fluorinated (-111) surface of monoclinic ZrO2 with 18.0 fluorine atoms per square nanometer, recoil ejection of O from the surface, kick along the outward normal to the O atom, which has 3 O-Zr bonds to the surface and lies 1.89 Å below the highest atom, 1.33 nm² cell at 0 K; DFT-r2SCAN; mean length of its O-Zr bonds to the surface (before the kick): 2.06 Å; net atomic charge from Bader analysis of the O atom about to be kicked: -1.26 e; average QTAIM charge of the Zr atoms directly bonded to it before the impulse: 2.75 e